{"compound": "rhombohedral SnP2Se6", "space_group": "R3", "system": "point defect V_Se", "method": "the study of a defect (r2SCAN+rVV10, against HSE06's band edges)", "formation energy of the defect with the Fermi level at mid-gap, under growth conditions that favour it [eV]": 0.71}
{"compound": "orthorhombic BeK2P2", "space_group": "Cmc2_1", "system": "point defect V_P", "method": "the study of a defect (r2SCAN+rVV10, against HSE06's band edges)", "formation energy of the defect with the Fermi level at mid-gap, under growth conditions that favour it [eV]": 2.37}